At the LDA level, Ti3Ta3C4Si2 (P3m1) shows a density of states within about 0.4 eV of the Fermi level of 0.384 states/eV per atom.
At the PBEsol+D3 level, Li4CTe6O (P-62m) (remark: doubtful) shows a density of states within about 0.4 eV of the Fermi level of 0.411 states/eV per atom.
At the rSCAN level, Nb<sub>3</sub>VTa<sub>2</sub>C<sub>6</sub> (#12) shows a density of states within about 0.4 eV of the Fermi level of 0.370 states/eV per atom.
According to r²SCAN, SnSi<sub>2</sub>CGe<sub>2</sub> (#156) (uniaxial strain ε = -1% along [0001]) (remark: doubtful) has a density of states within about 0.4 eV of the Fermi level of 0.087 states/eV per atom.
According to LDA, Mo<sub>4</sub>Ti<sub>4</sub>C<sub>5</sub> (#8) has a density of states within about 0.4 eV of the Fermi level of 0.526 states/eV per atom.
According to GGA-PBEsol, Hf5ZrN6 (P2/m) (-0.5% uniaxial strain along [010]) has a density of states within about 0.4 eV of the Fermi level of 0.292 states/eV per atom, an energy relative to the unstrained cell of 0.345 meV/atom and a uniaxial stress, positive in tension of -1.831 GPa.
At the r²SCAN level, Hf<sub>6</sub>CN<sub>5</sub> (#12) (uniaxial strain ε = -0.8% along [100]) shows a density of states within about 0.4 eV of the Fermi level of 0.249 states/eV per atom, an energy relative to the unstrained cell of 1.338 meV/atom and a uniaxial stress, positive in tension of -4.327 GPa.
According to GGA-PBE, Cr<sub>4</sub>MgS<sub>8</sub> (#160) (uniaxial strain ε = +1.5% along [11-20]) (remark: doubtful: the average over energy may be far from the value at the Fermi level itself, and can even change the other way) has a density of states within about 0.4 eV of the Fermi level of 0.390 states/eV per atom.
According to LDA, PtAg6CuAl8 (Pmmm) has a density of states within about 0.4 eV of the Fermi level of 0.342 states/eV per atom.
According to r²SCAN, TaMoSn2S8 (Pmm2) (-0.5% biaxial strain in the (010) plane) has a density of states within about 0.4 eV of the Fermi level of 0.323 states/eV per atom.
At the LDA level, MnLiSeTe (#8) (uniaxial strain ε = +3% along [100]) shows a density of states within about 0.4 eV of the Fermi level of 0.310 states/eV per atom and a largest spin moment on one atom of 3.703 μB.
At the GGA-PBEsol level, Hf3V3Al6C10 (P-3m1) shows a density of states within about 0.4 eV of the Fermi level of 0.225 states/eV per atom.
According to vdW-DF, Al<sub>10</sub>NbW (#149) (-3% uniaxial deformation along [0001], cell otherwise fixed) (remark: doubtful) has a density of states within about 0.4 eV of the Fermi level of 0.291 states/eV per atom.
At the RPBE level, Fe<sub>5</sub>Si<sub>3</sub> (#193) (-2% isotropic strain within the (0001) plane) shows a density of states within about 0.4 eV of the Fermi level of 0.820 states/eV per atom, a spin polarisation near the Fermi level of -46.68 % and a largest spin moment on one atom of 1.816 μB. When unstrained Fe5Si3 (D8_8 (Mn5Si3 type), P63/mcm) is measured, the ordered moment is 1.05 μB (for Fe, 0 K, 4d site).
At the GGA-PBEsol level, MgCdNi4O8 (F-43m) shows a density of states within about 0.4 eV of the Fermi level of 0.523 states/eV per atom, a spin polarisation near the Fermi level of 73.69 % and a largest spin moment on one atom of 0.716 μB.
At the GGA-PBE level, WGeSi (#72) (uniaxial strain ε = -1.2% along [010]) shows a density of states within about 0.4 eV of the Fermi level of 0.193 states/eV per atom.
At the revPBE level, VLaNaO<sub>4</sub> (#107) (FM ordering) (remark: doubtful) shows a density of states within about 0.4 eV of the Fermi level of 0.384 states/eV per atom and a spin polarisation near the Fermi level of 81.22 %.
According to GGA-PBEsol, ordered Ga<sub>2.5</sub>Al<sub>2.5</sub>C<sub>3</sub>As (#156) has a density of states within about 0.4 eV of the Fermi level of 0.113 states/eV per atom.
According to r²SCAN+rVV10, Pt<sub>3</sub>Fe<sub>2</sub> (#166) (FM ordering) has a density of states within about 0.4 eV of the Fermi level of 0.740 states/eV per atom, a spin polarisation near the Fermi level of -26.17 % and a largest spin moment on one atom of 2.916 μB.
According to AM05, Ti<sub>5</sub>HfC<sub>3</sub>N<sub>3</sub> (#8) (+3.6% (100) biaxial strain, out-of-plane dimension fixed) has a density of states within about 0.4 eV of the Fermi level of 0.339 states/eV per atom.
According to r²SCAN, HgMn (#221) has a density of states within about 0.4 eV of the Fermi level of 0.430 states/eV per atom and a largest spin moment on one atom of 3.965 μB. Experiment gives it an ordered moment of 3.9 μB (for Mn, neutron diffraction).
At the LAK level, CrZr<sub>2</sub>Ta<sub>3</sub>N<sub>6</sub> (#156) (fixed Ta<sub>3</sub>Mo<sub>2</sub>CrN<sub>6</sub> cell) shows a density of states within about 0.4 eV of the Fermi level of 0.384 states/eV per atom.
According to r²SCAN, Pb5Ge7 (C2) has a density of states within about 0.4 eV of the Fermi level of 0.414 states/eV per atom.
At the LDA level, ordered W<sub>0.5</sub>Mo<sub>0.5</sub>B<sub>2</sub> (#166) shows a density of states within about 0.4 eV of the Fermi level of 0.283 states/eV per atom.